Relaxed structures from a DFT study of the etch step (*N)2(*NH)Si(NH2) + HF(g) + H2O(g) → (*N)2(*NH)SiF + H2O(g) + NH3(g) (HF replacing NH2, with H2O as the proton's relay) on β-Si3N4(0001) with 6.0 NH2 and 6.0 NH per nm²

They can include metastable forms and reference structures, such as a clean host or a free molecule. Learned potentials proposed many of the starting structures, and made any amorphous part.

A slab (FH48N69OSi45), relaxed in r2SCAN+rVV10 with the first 60 atoms held:
164
Lattice="13.1581 0 0 -6.5791 11.3953 0 0 0 25" pbc="T T F"
H 10.907 0.976 6
H 6.859 1.361 6
H 1.971 1.461 6
H 4.328 4.775 6
H 0.28 5.159 6
H 8.55 5.26 6
H -2.251 8.573 6
H 6.859 8.958 6
H 1.971 9.058 6
H 4.546 1.866 6.36
H -0.657 2.727 6.36
H 9.269 3.005 6.359
H -2.033 5.664 6.36
H 5.922 6.525 6.36
H 2.689 6.803 6.359
H 4.546 9.463 6.36
H -0.657 10.323 6.36
H -3.89 10.602 6.359
N 8.772 0 7.197
Si 10.487 0.212 7.197
Si 7.731 1.379 7.197
Si 1.52 2.207 7.197
N -0.203 2.392 7.197
N 4.609 2.426 7.197
N 8.752 2.779 7.197
N 2.193 3.798 7.197
Si 3.908 4.011 7.197
Si 1.152 5.177 7.197
Si 8.099 6.006 7.197
N -1.97 6.225 7.197
N 6.376 6.191 7.197
N 2.173 6.577 7.197
N -4.386 7.597 7.197
Si -2.672 7.809 7.197
Si 7.731 8.975 7.197
Si 1.52 9.804 7.197
N -0.203 9.989 7.197
N 4.609 10.023 7.197
N -4.406 10.375 7.197
N 4.386 0 8.649
N 10.985 1.02 8.649
N 1.97 1.372 8.649
N 6.783 1.406 8.649
Si 5.059 1.591 8.649
Si -1.152 2.42 8.649
Si 9.251 3.586 8.649
N -2.193 3.799 8.649
N 4.406 4.818 8.649
N 0.203 5.205 8.649
N 8.549 5.171 8.649
Si -1.52 5.389 8.649
Si 5.427 6.218 8.649
Si 2.672 7.384 8.649
N 4.386 7.597 8.649
N -2.173 8.617 8.649
N 1.97 8.969 8.649
N 6.782 9.003 8.649
Si 5.059 9.188 8.649
Si -1.152 10.017 8.649
Si -3.908 11.183 8.649
N 8.774 -0.001 10.126
Si 10.494 0.201 10.105
Si 7.742 1.388 10.1
Si 1.504 2.209 10.094
N -0.22 2.388 10.097
N 4.614 2.414 10.097
N 8.758 2.793 10.095
N 2.19 3.797 10.125
Si 3.91 4.004 10.103
Si 1.158 5.191 10.104
Si 8.083 6.006 10.103
N -1.963 6.21 10.095
N 6.359 6.19 10.097
N 2.182 6.591 10.094
N -4.387 7.597 10.13
Si -2.666 7.795 10.1
Si 7.737 8.986 10.102
Si 1.509 9.805 10.101
N -0.217 9.987 10.093
N 4.62 10.011 10.095
N -4.395 10.387 10.094
N 1.959 1.373 11.548
Si 5.082 1.586 11.549
N 10.983 1.004 11.56
N 6.799 1.407 11.554
Si -1.169 2.406 11.558
Si 9.245 3.606 11.555
N -2.194 3.798 11.647
N 4.398 4.808 11.557
N 0.217 5.218 11.556
N 8.53 5.178 11.557
Si -1.5 5.384 11.557
Si 5.413 6.206 11.56
Si 2.67 7.4 11.557
N -2.171 8.6 11.555
N 1.955 8.975 11.555
N 6.798 9.025 11.559
Si 5.076 9.189 11.56
Si -1.158 10 11.553
Si -3.903 11.195 11.55
N -2.186 11.393 11.65
N 4.389 7.601 11.651
N -0.161 2.402 12.937
N 4.582 2.471 12.922
N 8.747 2.733 12.939
N -2.014 6.25 12.936
N 6.417 6.207 12.944
N 2.173 6.527 12.935
N -0.153 10.012 12.937
N 4.571 10.059 12.942
N -4.383 10.32 12.948
Si 10.484 0.236 13.037
Si 7.733 1.363 13.013
Si 1.528 2.242 12.977
Si 3.899 4.036 13.032
Si 1.135 5.171 13.031
Si 8.113 6.006 13.024
Si -2.682 7.815 13.014
Si 7.722 8.959 13.023
Si 1.545 9.803 13.021
N 2.194 3.802 13.157
N -4.388 7.599 13.179
N 2.193 11.394 13.181
H 9.51 2.679 13.616
H -2.408 5.617 13.631
H 2.914 6.498 13.634
H 6.065 6.862 13.64
H 4.175 9.426 13.635
H -3.584 10.185 13.573
H -0.519 10.656 13.634
H -0.507 3.033 13.661
H 4.621 1.9 13.754
H 1.838 0.336 14.273
N 10.875 1.137 14.448
N 6.742 1.337 14.448
N 0.16 5.091 14.436
N 8.684 5.186 14.43
N -2.244 8.729 14.42
N 6.729 8.905 14.432
N 2.099 8.975 14.429
N 1.886 1.341 14.467
N 4.299 4.88 14.469
H 8.401 4.228 14.574
H -0.505 5.831 14.602
H 1.787 8.028 14.588
H -1.258 8.896 14.565
H 6.078 9.663 14.577
H 11.819 1.366 14.727
H 6.34 2.225 14.72
H 5.255 5.106 14.689
H 2.79 1.546 14.877
H 7.234 0.944 15.241
H 10.323 0.904 15.261
H 3.737 4.647 15.281
H 0.656 4.823 15.279
H 8.647 5.72 15.286
H -2.685 8.403 15.27
H 7.228 8.689 15.284
H 2.104 9.517 15.281
H 0.992 1.655 15.37
F 0.259 1.99 16.141
H 1.331 3.199 16.588
O 2.02 3.897 16.671
H 2.041 4.111 17.606

A slab (FH48N69OSi45), relaxed in r2SCAN+rVV10 with the first 60 atoms held:
164
Lattice="13.1581 0 0 -6.5791 11.3953 0 0 0 25" pbc="T T F"
H 10.907 0.976 6
H 6.859 1.361 6
H 1.971 1.461 6
H 4.328 4.775 6
H 0.28 5.159 6
H 8.55 5.26 6
H -2.251 8.573 6
H 6.859 8.958 6
H 1.971 9.058 6
H 4.546 1.866 6.36
H -0.657 2.727 6.36
H 9.269 3.005 6.359
H -2.033 5.664 6.36
H 5.922 6.525 6.36
H 2.689 6.803 6.359
H 4.546 9.463 6.36
H -0.657 10.323 6.36
H -3.89 10.602 6.359
N 8.772 0 7.197
Si 10.487 0.212 7.197
Si 7.731 1.379 7.197
Si 1.52 2.207 7.197
N -0.203 2.392 7.197
N 4.609 2.426 7.197
N 8.752 2.779 7.197
N 2.193 3.798 7.197
Si 3.908 4.011 7.197
Si 1.152 5.177 7.197
Si 8.099 6.006 7.197
N -1.97 6.225 7.197
N 6.376 6.191 7.197
N 2.173 6.577 7.197
N -4.386 7.597 7.197
Si -2.672 7.809 7.197
Si 7.731 8.975 7.197
Si 1.52 9.804 7.197
N -0.203 9.989 7.197
N 4.609 10.023 7.197
N -4.406 10.375 7.197
N 4.386 0 8.649
N 10.985 1.02 8.649
N 1.97 1.372 8.649
N 6.783 1.406 8.649
Si 5.059 1.591 8.649
Si -1.152 2.42 8.649
Si 9.251 3.586 8.649
N -2.193 3.799 8.649
N 4.406 4.818 8.649
N 0.203 5.205 8.649
N 8.549 5.171 8.649
Si -1.52 5.389 8.649
Si 5.427 6.218 8.649
Si 2.672 7.384 8.649
N 4.386 7.597 8.649
N -2.173 8.617 8.649
N 1.97 8.969 8.649
N 6.782 9.003 8.649
Si 5.059 9.188 8.649
Si -1.152 10.017 8.649
Si -3.908 11.183 8.649
N 8.773 0.001 10.126
Si 10.493 0.2 10.101
Si 7.737 1.39 10.107
Si 1.505 2.211 10.089
N -0.219 2.391 10.096
N 4.613 2.411 10.099
N 8.758 2.794 10.096
N 2.19 3.797 10.126
Si 3.914 4.001 10.102
Si 1.159 5.192 10.104
Si 8.085 6.008 10.101
N -1.961 6.212 10.096
N 6.361 6.194 10.093
N 2.18 6.592 10.096
N -4.386 7.599 10.129
Si -2.665 7.797 10.101
Si 7.736 8.986 10.102
Si 1.508 9.806 10.101
N -0.217 9.987 10.093
N 4.621 10.012 10.095
N -4.397 10.388 10.095
N 1.954 1.368 11.548
N 4.398 4.815 11.546
N 10.99 1.004 11.556
N 6.796 1.411 11.56
Si 5.079 1.59 11.564
Si -1.174 2.411 11.553
Si 9.239 3.605 11.558
N 0.217 5.218 11.559
N 8.537 5.183 11.555
Si -1.502 5.387 11.559
Si 5.414 6.21 11.554
Si 2.669 7.403 11.558
N 4.388 7.603 11.649
N -2.171 8.6 11.556
N 1.956 8.976 11.554
N 6.798 9.03 11.561
Si 5.075 9.19 11.561
Si -1.157 10.001 11.555
Si -3.898 11.19 11.55
N -2.187 11.393 11.649
N 10.961 3.801 11.651
Si 1.53 2.266 12.946
N -0.162 2.429 12.94
N 4.569 2.473 12.926
N 8.734 2.736 12.938
N 6.425 6.217 12.93
N -2 6.252 12.947
N 2.168 6.539 12.944
N -0.157 10.005 12.939
N 4.566 10.06 12.942
Si 10.467 0.234 13.02
Si 7.713 1.369 13.038
Si 3.914 4.043 13.025
Si 1.143 5.178 13.029
Si 8.117 6.01 13.02
Si -2.673 7.819 13.021
Si 7.725 8.958 13.024
Si 1.54 9.806 13.018
N -4.389 10.333 12.959
N 8.768 0.003 13.172
N 2.201 3.81 13.152
N -4.38 7.602 13.179
H 9.474 2.715 13.638
H -0.478 3.148 13.595
H -2.402 5.62 13.639
H 2.926 6.484 13.626
H 6.06 6.85 13.639
H 4.14 9.426 13.619
H -3.585 10.193 13.579
H -0.495 10.691 13.614
H 4.487 1.949 13.796
H 1.735 0.312 14.226
N 10.891 1.148 14.421
N 1.885 1.309 14.447
N 4.306 4.956 14.427
N 8.675 5.185 14.432
N -2.252 8.741 14.419
N 6.731 8.905 14.43
N 2.111 8.986 14.427
N 6.768 1.257 14.463
N 0.183 5.044 14.453
H 11.855 1.398 14.569
H 8.332 4.248 14.588
H 5.283 5.1 14.628
H 1.807 8.035 14.583
H -1.277 8.959 14.568
H 6.036 9.625 14.559
H -0.467 5.782 14.675
H 6.042 1.875 14.791
H 2.887 1.456 14.916
H 7.187 0.758 15.233
H 1.237 1.612 15.172
H 10.429 0.88 15.277
H 3.799 4.648 15.251
H 0.716 4.741 15.262
H 8.629 5.735 15.279
H -2.705 8.454 15.275
H 7.204 8.673 15.291
H 2.083 9.529 15.277
F 4.017 1.812 15.604
H 3.065 2.891 16.273
O 2.351 3.538 16.531
H 2.422 3.618 17.485

A slab (H45N69Si45), relaxed in r2SCAN+rVV10 with the first 60 atoms held:
159
Lattice="13.1581 0 0 -6.5791 11.3953 0 0 0 25" pbc="T T F"
H 10.907 0.976 6
H 6.859 1.361 6
H 1.971 1.461 6
H 4.328 4.775 6
H 0.28 5.159 6
H 8.55 5.26 6
H -2.251 8.573 6
H 6.859 8.958 6
H 1.971 9.058 6
H 4.546 1.866 6.36
H -0.657 2.727 6.36
H 9.269 3.005 6.359
H -2.033 5.664 6.36
H 5.922 6.525 6.36
H 2.689 6.803 6.359
H 4.546 9.463 6.36
H -0.657 10.323 6.36
H -3.89 10.602 6.359
N 8.772 0 7.197
Si 10.487 0.212 7.197
Si 7.731 1.379 7.197
Si 1.52 2.207 7.197
N -0.203 2.392 7.197
N 4.609 2.426 7.197
N 8.752 2.779 7.197
N 2.193 3.798 7.197
Si 3.908 4.011 7.197
Si 1.152 5.177 7.197
Si 8.099 6.006 7.197
N -1.97 6.225 7.197
N 6.376 6.191 7.197
N 2.173 6.577 7.197
N -4.386 7.597 7.197
Si -2.672 7.809 7.197
Si 7.731 8.975 7.197
Si 1.52 9.804 7.197
N -0.203 9.989 7.197
N 4.609 10.023 7.197
N -4.406 10.375 7.197
N 4.386 0 8.649
N 10.985 1.02 8.649
N 1.97 1.372 8.649
N 6.783 1.406 8.649
Si 5.059 1.591 8.649
Si -1.152 2.42 8.649
Si 9.251 3.586 8.649
N -2.193 3.799 8.649
N 4.406 4.818 8.649
N 0.203 5.205 8.649
N 8.549 5.171 8.649
Si -1.52 5.389 8.649
Si 5.427 6.218 8.649
Si 2.672 7.384 8.649
N 4.386 7.597 8.649
N -2.173 8.617 8.649
N 1.97 8.969 8.649
N 6.782 9.003 8.649
Si 5.059 9.188 8.649
Si -1.152 10.017 8.649
Si -3.908 11.183 8.649
N 8.772 0 10.131
Si 10.493 0.2 10.102
Si 7.738 1.39 10.102
Si 1.506 2.208 10.102
N -0.219 2.392 10.095
N 4.618 2.413 10.095
N 8.76 2.792 10.095
N 2.193 3.798 10.13
Si 3.914 3.999 10.102
Si 1.159 5.188 10.102
Si 8.085 6.006 10.102
N -1.962 6.211 10.095
N 6.36 6.19 10.095
N 2.181 6.591 10.094
N -4.386 7.597 10.13
Si -2.665 7.797 10.102
Si 7.738 8.987 10.102
Si 1.506 9.805 10.101
N -0.219 9.989 10.095
N 4.617 10.01 10.095
N -4.398 10.389 10.095
N 4.386 0 11.649
N 10.99 1.003 11.556
N 1.953 1.376 11.556
N 6.795 1.419 11.556
Si 5.075 1.587 11.556
Si -1.163 2.408 11.557
Si 9.246 3.602 11.556
N -2.193 3.798 11.65
N 4.41 4.801 11.556
N 0.216 5.217 11.556
N 8.532 5.175 11.556
Si -1.504 5.385 11.557
Si 5.416 6.206 11.556
Si 2.667 7.4 11.556
N 4.386 7.597 11.649
N -2.169 8.6 11.556
N 1.953 8.974 11.556
N 6.795 9.016 11.556
Si 5.075 9.184 11.556
Si -1.163 10.005 11.556
Si -3.912 11.198 11.557
N -0.157 2.417 12.938
N 4.563 2.453 12.938
N 8.752 2.725 12.938
N 6.422 6.217 12.938
N -2.015 6.252 12.938
N 2.173 6.524 12.938
N -0.157 10.015 12.938
N 4.563 10.05 12.938
N -4.405 10.322 12.939
Si 10.476 0.227 13.019
Si 7.723 1.363 13.019
Si 1.538 2.209 13.019
Si 3.897 4.026 13.019
Si 1.144 5.161 13.019
Si 8.116 6.007 13.019
Si -2.682 7.824 13.018
Si 7.723 8.96 13.019
Si 1.538 9.806 13.019
N 8.772 0 13.183
N 2.193 3.799 13.183
N -4.386 7.597 13.183
H 4.146 1.821 13.62
H 9.509 2.681 13.62
H -0.498 3.093 13.621
H -2.431 5.619 13.622
H 2.93 6.48 13.62
H 6.081 6.893 13.621
H 4.147 9.417 13.621
H -3.647 10.274 13.619
H -0.499 10.69 13.621
N 10.915 1.128 14.428
N 6.723 1.291 14.428
N 2.101 1.379 14.427
N 4.335 4.928 14.427
N 0.144 5.09 14.428
N 8.678 5.175 14.427
N -2.244 8.727 14.427
N 6.722 8.888 14.427
N 2.099 8.974 14.427
H 1.789 0.428 14.566
H 11.895 1.328 14.566
H 6.061 2.04 14.57
H 8.365 4.224 14.56
H 5.314 5.13 14.569
H -0.521 5.837 14.567
H 1.785 8.024 14.562
H -1.264 8.927 14.567
H 6.056 9.635 14.563
H 10.478 0.808 15.28
H 7.219 1.067 15.28
H 2.048 1.916 15.281
H 3.892 4.614 15.279
H 0.638 4.868 15.28
H 8.614 5.71 15.281
H -2.683 8.408 15.279
H 7.218 8.672 15.28
H 2.038 9.511 15.281

A slab (FH48N69OSi45), relaxed in r2SCAN+rVV10 with the first 60 atoms held:
164
Lattice="13.1581 0 0 -6.5791 11.3953 0 0 0 25" pbc="T T F"
H 10.907 0.976 6
H 6.859 1.361 6
H 1.971 1.461 6
H 4.328 4.775 6
H 0.28 5.159 6
H 8.55 5.26 6
H -2.251 8.573 6
H 6.859 8.958 6
H 1.971 9.058 6
H 4.546 1.866 6.36
H -0.657 2.727 6.36
H 9.269 3.005 6.359
H -2.033 5.664 6.36
H 5.922 6.525 6.36
H 2.689 6.803 6.359
H 4.546 9.463 6.36
H -0.657 10.323 6.36
H -3.89 10.602 6.359
N 8.772 0 7.197
Si 10.487 0.212 7.197
Si 7.731 1.379 7.197
Si 1.52 2.207 7.197
N -0.203 2.392 7.197
N 4.609 2.426 7.197
N 8.752 2.779 7.197
N 2.193 3.798 7.197
Si 3.908 4.011 7.197
Si 1.152 5.177 7.197
Si 8.099 6.006 7.197
N -1.97 6.225 7.197
N 6.376 6.191 7.197
N 2.173 6.577 7.197
N -4.386 7.597 7.197
Si -2.672 7.809 7.197
Si 7.731 8.975 7.197
Si 1.52 9.804 7.197
N -0.203 9.989 7.197
N 4.609 10.023 7.197
N -4.406 10.375 7.197
N 4.386 0 8.649
N 10.985 1.02 8.649
N 1.97 1.372 8.649
N 6.783 1.406 8.649
Si 5.059 1.591 8.649
Si -1.152 2.42 8.649
Si 9.251 3.586 8.649
N -2.193 3.799 8.649
N 4.406 4.818 8.649
N 0.203 5.205 8.649
N 8.549 5.171 8.649
Si -1.52 5.389 8.649
Si 5.427 6.218 8.649
Si 2.672 7.384 8.649
N 4.386 7.597 8.649
N -2.173 8.617 8.649
N 1.97 8.969 8.649
N 6.782 9.003 8.649
Si 5.059 9.188 8.649
Si -1.152 10.017 8.649
Si -3.908 11.183 8.649
Si 10.498 0.198 10.105
Si 7.743 1.385 10.089
Si 1.508 2.209 10.106
N -0.221 2.388 10.097
N 4.62 2.418 10.09
N 8.762 2.789 10.096
N 2.194 3.8 10.121
Si 3.913 4.002 10.101
Si 1.161 5.188 10.1
Si 8.085 6.01 10.101
N -1.961 6.211 10.095
N 6.359 6.187 10.096
N 2.181 6.593 10.097
N -4.388 7.597 10.12
Si -2.666 7.798 10.106
Si 7.738 8.986 10.101
Si 1.506 9.8 10.104
N -0.215 9.99 10.094
N 4.621 10.008 10.1
N -4.405 10.39 10.094
N 2.198 11.393 10.136
N 6.793 1.409 11.542
Si 5.064 1.577 11.539
Si 9.25 3.614 11.547
Si -1.175 10.003 11.548
Si -3.916 11.206 11.549
N 4.38 0 11.604
N 10.989 1.001 11.571
N 1.949 1.384 11.562
Si -1.161 2.413 11.558
N 4.416 4.788 11.562
N 0.222 5.209 11.554
N 8.536 5.179 11.553
Si -1.495 5.391 11.557
Si 5.422 6.194 11.564
Si 2.667 7.398 11.562
N -2.173 8.598 11.556
N 1.951 8.976 11.566
N 6.801 9.017 11.561
Si 5.082 9.171 11.558
N -2.192 3.801 11.651
N 4.389 7.587 11.653
N 4.576 2.433 12.936
N 8.738 2.729 12.924
N 6.431 6.198 12.946
N -1.987 6.255 12.94
N 2.172 6.521 12.945
N 4.545 10.023 12.942
N -0.167 10.055 12.924
N -4.39 10.32 12.929
Si 10.479 0.204 13.02
Si 7.751 1.349 12.959
Si 1.526 2.201 13.049
N -0.173 2.423 12.952
Si 3.9 4.004 13.022
Si 1.152 5.148 13.02
Si 8.132 6.01 13.026
Si -2.665 7.82 13.044
Si 7.743 8.958 13.021
Si 1.509 9.799 13.03
N -4.375 7.599 13.148
N 2.202 3.786 13.155
N 2.188 11.39 13.199
H -0.473 3.153 13.602
H -2.377 5.623 13.636
H 2.93 6.469 13.625
H 6.095 6.873 13.632
H 4.112 9.385 13.609
H 4.347 1.765 13.674
H 9.389 2.838 13.692
H -0.678 10.43 13.724
H -3.784 10.533 13.715
H 11.939 1.396 14.383
H 6.303 2.444 14.409
N 4.341 4.889 14.436
N 0.16 5.047 14.427
N 8.718 5.224 14.441
N 6.751 8.887 14.431
N 2.057 8.977 14.444
N 11.004 1.004 14.495
N 1.83 1.396 14.535
N 6.754 1.529 14.465
N -2.115 8.476 14.534
H 1.349 0.508 14.606
H 5.308 5.138 14.579
H -0.494 5.785 14.636
H 1.778 8.014 14.562
H -1.107 8.431 14.619
H 6.062 9.611 14.566
H 5.884 0.831 14.66
F 4.723 0.154 14.806
H 8.436 4.309 14.756
H -2.381 9.409 14.83
H 2.779 1.244 14.863
H 11.052 0.304 15.232
H 8.92 5.84 15.215
H 7.404 1.556 15.259
H 3.892 4.59 15.29
H 0.622 4.695 15.254
H 7.242 8.667 15.286
H 1.954 9.5 15.303
H 9.844 1.914 15.482
O 9.082 2.305 15.992
H 9.454 2.633 16.814

A slab (FH48N69OSi45), relaxed in r2SCAN+rVV10 with the first 60 atoms held:
164
Lattice="13.1581 0 0 -6.5791 11.3953 0 0 0 25" pbc="T T F"
H 10.907 0.976 6
H 6.859 1.361 6
H 1.971 1.461 6
H 4.328 4.775 6
H 0.28 5.159 6
H 8.55 5.26 6
H -2.251 8.573 6
H 6.859 8.958 6
H 1.971 9.058 6
H 4.546 1.866 6.36
H -0.657 2.727 6.36
H 9.269 3.005 6.359
H -2.033 5.664 6.36
H 5.922 6.525 6.36
H 2.689 6.803 6.359
H 4.546 9.463 6.36
H -0.657 10.323 6.36
H -3.89 10.602 6.359
N 8.772 0 7.197
Si 10.487 0.212 7.197
Si 7.731 1.379 7.197
Si 1.52 2.207 7.197
N -0.203 2.392 7.197
N 4.609 2.426 7.197
N 8.752 2.779 7.197
N 2.193 3.798 7.197
Si 3.908 4.011 7.197
Si 1.152 5.177 7.197
Si 8.099 6.006 7.197
N -1.97 6.225 7.197
N 6.376 6.191 7.197
N 2.173 6.577 7.197
N -4.386 7.597 7.197
Si -2.672 7.809 7.197
Si 7.731 8.975 7.197
Si 1.52 9.804 7.197
N -0.203 9.989 7.197
N 4.609 10.023 7.197
N -4.406 10.375 7.197
N 4.386 0 8.649
N 10.985 1.02 8.649
N 1.97 1.372 8.649
N 6.783 1.406 8.649
Si 5.059 1.591 8.649
Si -1.152 2.42 8.649
Si 9.251 3.586 8.649
N -2.193 3.799 8.649
N 4.406 4.818 8.649
N 0.203 5.205 8.649
N 8.549 5.171 8.649
Si -1.52 5.389 8.649
Si 5.427 6.218 8.649
Si 2.672 7.384 8.649
N 4.386 7.597 8.649
N -2.173 8.617 8.649
N 1.97 8.969 8.649
N 6.782 9.003 8.649
Si 5.059 9.188 8.649
Si -1.152 10.017 8.649
Si -3.908 11.183 8.649
N 8.77 -0.001 10.125
Si 10.488 0.199 10.097
Si 7.736 1.388 10.104
Si 1.508 2.208 10.102
N -0.218 2.392 10.094
N 4.62 2.412 10.097
N 8.759 2.792 10.097
N 2.194 3.799 10.13
Si 3.915 3.996 10.102
Si 1.162 5.189 10.1
Si 8.085 6.008 10.099
N -1.962 6.213 10.093
N 6.36 6.186 10.094
N 2.178 6.593 10.096
N -4.386 7.596 10.127
Si -2.666 7.801 10.102
Si 7.739 8.987 10.103
Si 1.505 9.803 10.107
N -0.22 9.99 10.093
N 4.618 10.011 10.093
N -4.399 10.39 10.096
Si -1.165 2.408 11.549
Si -1.504 5.387 11.549
Si 5.078 9.175 11.547
N 10.982 1.007 11.551
N 1.953 1.379 11.558
N 6.801 1.423 11.562
Si 5.08 1.588 11.562
Si 9.247 3.602 11.553
N -2.192 3.801 11.649
N 4.408 4.797 11.558
N 0.215 5.212 11.555
N 8.537 5.179 11.558
Si 5.409 6.204 11.551
Si 2.66 7.409 11.559
N 4.382 7.593 11.642
N -2.174 8.605 11.554
N 1.95 8.98 11.563
N 6.797 9.007 11.556
Si -1.16 10.007 11.557
Si -3.911 11.199 11.559
N 4.386 0.002 11.652
N -0.157 2.413 12.929
N 4.565 2.455 12.943
N 8.749 2.733 12.939
N 6.414 6.221 12.933
N -2.011 6.264 12.927
N 2.173 6.52 12.936
N -0.153 10.009 12.931
N 4.582 10.047 12.922
N -4.416 10.326 12.94
Si 10.474 0.205 13.001
Si 7.726 1.36 13.032
Si 1.539 2.205 13.024
Si 3.896 4.025 13.024
Si 1.147 5.16 13.011
Si 8.107 6.022 13.005
Si -2.682 7.836 13.021
Si 7.712 8.965 13.032
Si 1.54 9.802 13.053
N 8.781 0.007 13.17
N 2.188 3.796 13.189
N -4.386 7.6 13.183
H 4.169 1.821 13.635
H -2.346 5.636 13.647
H 2.93 6.472 13.617
H 6.082 6.913 13.606
H -3.668 10.295 13.632
H -0.514 10.639 13.644
H 9.404 2.868 13.702
H -0.543 3.009 13.654
H 4.289 9.432 13.675
H 12.101 1.015 14.402
N 6.75 1.293 14.444
N 2.082 1.378 14.436
N 4.325 4.936 14.427
N -2.237 8.719 14.432
N 6.738 8.854 14.447
N 11.101 0.855 14.507
N 0.151 5.159 14.455
N 8.57 5.173 14.469
N 1.982 9.022 14.497
H 1.774 0.427 14.582
H 6.077 2.019 14.632
H 8.054 4.307 14.595
H 5.297 5.172 14.56
H -0.357 6.031 14.571
H 1.863 8.031 14.616
H -1.26 8.914 14.598
H 6.046 9.538 14.718
H 10.734 1.731 14.877
H -1.463 4.182 15.045
H 10.142 4.333 15.049
H 2.622 9.438 15.161
H 7.197 0.945 15.28
H 2.035 1.915 15.29
O 10.87 3.722 15.296
H 3.896 4.627 15.288
H 0.728 5.009 15.276
H 8.402 5.767 15.275
H -2.712 8.45 15.282
H 7.22 8.508 15.264
H 4.381 11.141 15.426
F 4.315 10.26 15.967

A slab (H45N69Si45), relaxed in r2SCAN+rVV10 with the first 60 atoms held:
159
Lattice="13.1581 0 0 -6.5791 11.3953 0 0 0 25" pbc="T T F"
H 10.907 0.976 6
H 6.859 1.361 6
H 1.971 1.461 6
H 4.328 4.775 6
H 0.28 5.159 6
H 8.55 5.26 6
H -2.251 8.573 6
H 6.859 8.958 6
H 1.971 9.058 6
H 4.546 1.866 6.36
H -0.657 2.727 6.36
H 9.269 3.005 6.359
H -2.033 5.664 6.36
H 5.922 6.525 6.36
H 2.689 6.803 6.359
H 4.546 9.463 6.36
H -0.657 10.323 6.36
H -3.89 10.602 6.359
N 8.772 0 7.197
Si 10.487 0.212 7.197
Si 7.731 1.379 7.197
Si 1.52 2.207 7.197
N -0.203 2.392 7.197
N 4.609 2.426 7.197
N 8.752 2.779 7.197
N 2.193 3.798 7.197
Si 3.908 4.011 7.197
Si 1.152 5.177 7.197
Si 8.099 6.006 7.197
N -1.97 6.225 7.197
N 6.376 6.191 7.197
N 2.173 6.577 7.197
N -4.386 7.597 7.197
Si -2.672 7.809 7.197
Si 7.731 8.975 7.197
Si 1.52 9.804 7.197
N -0.203 9.989 7.197
N 4.609 10.023 7.197
N -4.406 10.375 7.197
N 4.386 0 8.649
N 10.985 1.02 8.649
N 1.97 1.372 8.649
N 6.783 1.406 8.649
Si 5.059 1.591 8.649
Si -1.152 2.42 8.649
Si 9.251 3.586 8.649
N -2.193 3.799 8.649
N 4.406 4.818 8.649
N 0.203 5.205 8.649
N 8.549 5.171 8.649
Si -1.52 5.389 8.649
Si 5.427 6.218 8.649
Si 2.672 7.384 8.649
N 4.386 7.597 8.649
N -2.173 8.617 8.649
N 1.97 8.969 8.649
N 6.782 9.003 8.649
Si 5.059 9.188 8.649
Si -1.152 10.017 8.649
Si -3.908 11.183 8.649
N 8.772 0 10.131
Si 10.493 0.2 10.102
Si 7.738 1.39 10.102
Si 1.506 2.208 10.102
N -0.219 2.392 10.095
N 4.617 2.413 10.095
N 8.759 2.792 10.095
N 2.193 3.798 10.131
Si 3.914 3.999 10.102
Si 1.159 5.189 10.102
Si 8.085 6.006 10.102
N -1.962 6.212 10.095
N 6.36 6.19 10.095
N 2.181 6.591 10.095
N -4.386 7.597 10.131
Si -2.665 7.797 10.102
Si 7.738 8.987 10.102
Si 1.506 9.805 10.102
N -0.219 9.988 10.095
N 4.617 10.01 10.095
N -4.398 10.389 10.095
N 4.386 0 11.649
N 10.99 1.002 11.556
N 1.952 1.376 11.556
N 6.795 1.419 11.556
Si 5.075 1.587 11.556
Si -1.163 2.408 11.556
Si 9.246 3.602 11.556
N -2.193 3.798 11.649
N 4.411 4.801 11.556
N 0.216 5.218 11.556
N 8.531 5.175 11.556
Si -1.504 5.385 11.556
Si 5.416 6.207 11.556
Si 2.667 7.4 11.556
N 4.386 7.597 11.649
N -2.168 8.599 11.556
N 1.952 8.973 11.556
N 6.795 9.016 11.556
Si 5.075 9.184 11.556
Si -1.163 10.005 11.556
Si -3.912 11.198 11.556
N -0.157 2.421 12.938
N 4.562 2.452 12.938
N 8.753 2.725 12.938
N 6.422 6.218 12.938
N -2.017 6.251 12.938
N 2.174 6.523 12.938
N -0.157 10.016 12.938
N 4.562 10.05 12.938
N -4.405 10.322 12.938
Si 10.476 0.227 13.019
Si 7.723 1.362 13.019
Si 1.537 2.209 13.019
Si 3.898 4.025 13.019
Si 1.145 5.161 13.019
Si 8.116 6.007 13.019
Si -2.682 7.824 13.019
Si 7.723 8.959 13.019
Si 1.537 9.806 13.019
N 8.772 0 13.184
N 2.193 3.799 13.183
N -4.386 7.597 13.183
H 4.145 1.82 13.62
H 9.51 2.681 13.62
H -0.495 3.101 13.619
H -2.435 5.618 13.619
H 2.931 6.479 13.62
H 6.082 6.896 13.62
H 4.148 9.417 13.621
H -3.648 10.277 13.62
H -0.497 10.694 13.62
N 10.916 1.13 14.426
N 6.722 1.292 14.427
N 2.099 1.377 14.427
N 4.338 4.928 14.427
N 0.142 5.091 14.426
N 8.678 5.175 14.427
N -2.242 8.726 14.427
N 6.722 8.89 14.427
N 2.098 8.974 14.427
H 1.786 0.425 14.559
H 11.895 1.339 14.56
H 6.056 2.038 14.563
H 8.365 4.225 14.561
H 5.318 5.133 14.559
H -0.526 5.836 14.558
H 1.784 8.024 14.563
H -1.262 8.931 14.559
H 6.057 9.637 14.562
H 10.482 0.814 15.281
H 7.217 1.075 15.281
H 2.033 1.911 15.281
H 3.907 4.603 15.281
H 0.639 4.883 15.281
H 8.616 5.711 15.281
H -2.672 8.403 15.281
H 7.217 8.675 15.281
H 2.037 9.511 15.281
